Computed values

LDA predicts that SrTiO3 (perovskite, 8 f.u. cell, 1 Zn in place of Sr) (stress-free, space group Amm2, pseudocubic axes a ≤ b ≤ c) (remark: not checked against measurements; omits the quantum motion that keeps real SrTiO3 non-polar; includes local shifts around the defects) has an average polar displacement of Ti along a of 0.000 angstrom, an average polar shift of Ti in the b direction of 0.099 angstrom and an average c-axis polar displacement of titanium atoms of 0.099 angstrom.
r2SCAN+rVV10 gives charge-compensated Be-doped tetragonal Hf0.5Zr0.5O2 (P42/nmc) with Be on 3.12% of cation sites and vacancies on 1.56% of O sites (-2% biaxial strain relative to the polar phase's (111) plane, lowest-energy orientation for this phase, one Zr16Hf15BeO63 SQS cell) (remark: the tetragonal cell is distorted, and is tetragonal only on average) a mass per unit volume of 8.019 g cm⁻³ and an effective phonon frequency of the polar modes of 248 cm⁻¹.